compound; symmetry; theory; energy separation between the two highest valence bands [eV]
monoclinic CaTaBO₅; C2/c, monoclinic; DFT (r2SCAN); 0.00
tetragonal Zr₃Pd₄Bi₂Sb₂; I4̄2m, tetragonal; DFT (r2SCAN); 0.00
C14H20N6O8S2Zn; P-1; r2SCAN+rVV10; 0.08
rhombohedral Pb₈Zn(BO₃)₆; R3̄, rhombohedral; DFT (r2SCAN); 0.03
rhombohedral Lu₆WO₁₂; R3̄, rhombohedral; DFT (r2SCAN); 0.00
monoclinic Cu₂CdGeTeS₃; Cm, monoclinic; DFT (r2SCAN); 0.03
monoclinic Ba₃Ce₂ZrAs₆; C2/m, monoclinic; r2SCAN+rVV10; 0.00
Rb2AlHF4; P4/mmm; DFT (r2SCAN); 1.68
orthorhombic SrAl₂Te₄; Cccm, orthorhombic; r2SCAN+rVV10; 0.00
monoclinic sodium trititanate (Na₂Ti₃O₇); P2₁/m, monoclinic; DFT (r2SCAN); 0.00
monoclinic LaYIn₂Se₄; P2/m, monoclinic; r2SCAN+rVV10; 0.73
monoclinic Rb₂CaSn₂S₄; C2/m, monoclinic; r2SCAN+rVV10; 1.54
tetragonal Al₂Se₂S; I4₁md, tetragonal; r2SCAN+rVV10; 0.00
C17H14ClNO5; P-1; r2SCAN+rVV10; 0.12
monoclinic K₃La₂NdO₆; C2/m, monoclinic; DFT (r2SCAN); 0.02
orthorhombic Dy₃NS₃; Pnma, orthorhombic; DFT (r2SCAN); 0.00